When the Pb0.5Ca0.5TiO3–KNb0.25Ta0.75O3 heterointerface grown on Pb0.5Ca0.5TiO3(001) is calculated with a dielectric-dependent hybrid + SOC (remark: this method failed a lab check: barrier for electrons), the CBO (KNb0.25Ta0.75O3 − Pb0.5Ca0.5TiO3) is -0.283 eV.
When the GaAs–Al0.25Ga0.75P0.625Sb0.375 heterointerface grown on GaAs(001) is calculated with HSE06 + SOC, the CBO (Al0.25Ga0.75P0.625Sb0.375 − GaAs) is 0.300 eV, the VBO (GaAs − Al0.25Ga0.75P0.625Sb0.375) is -0.180 eV, the calculated bandgap of GaAs is 1.304 eV and the calculated bandgap of Al0.25Ga0.75P0.625Sb0.375 is 1.425 eV.